Calculations on the (100) surface of ZrVP (Pnma) (9.8 Å film) with revPBE yield a mean density of states in a window of roughly ±0.2 eV centred on E_F of 0.688 states/eV per atom. With revPBE+D3, we obtain for the (11-20) Zn₂PI surface (P3m1) (8.1 Å film) (remark: doubtful: it includes the strain energy of another functional's geometry) a surface energy of 0.52 J m⁻². Calculations on the (100) Hg₄ZnTe₅ surface (Imm2) (9.0 Å film) with DFT-PBE (remark: doubtful: it includes the strain energy of another functional's geometry) yield a surface energy of 0.09 J m⁻². With r²SCAN+D3(BJ)-ATM, we obtain for a sheet of TiPBr (P3m1) (3 layers) a calculated E_gap of 0.44 eV. With DFT-PBEsol, we obtain for the (010) TiPdSi₂ surface (Pmc2₁) (9.5 Å film) a ⟨d_NN⟩ of 2.415 Å, a z_max − z_min of the slab's atomic positions of 8.813 Å and a shortest nearest-neighbor distance of 2.346 Å. With HSE03, we obtain for a C_N center (site 1 of 2) in Li₄H₃ZnN₃ (Imm2) (16.7% C) a calculated largest eigenvalue gap in the neighborhood of the Fermi level of 1.692 eV, a calculated highest occupied to lowest unoccupied eigenvalue gap of 0.902 eV, a total magnetic moment per cell of 1 μB and a largest atomic spin magnetic moment of 0.374 μB. With WC, we obtain for a sheet of ZrSnS₂Te₂ a calculated E_gap of 0.00 eV. With DFT-r2SCAN, we obtain for a Sb_Si center (site 1 of 2) in Ge₃Si₂C (P3m1) (1 in 8) a mean density of states in a window of roughly ±0.4 eV centred on E_F of 0.138 states/eV per atom.